Simulation summary

According to DFT (PBEsol), MoRu12 (Im-3) (-0.75% biaxial strain in the (001) plane) has a volume of 14 Å³/atom. According to r2SCAN meta-GGA, NaLiTa2O6 (R3) (R3 order with 23% unlike pairs) has a volume of 12 Å³/atom. According to PET-OMat-S (machine-learned potential), SnPb3SeTe2S (Fmm2) has a volume of 32 Å³/atom. At the rev-vdW-DF2 level, WMnS2Se2 (P-3m1) shows a volume of 19 Å³/atom.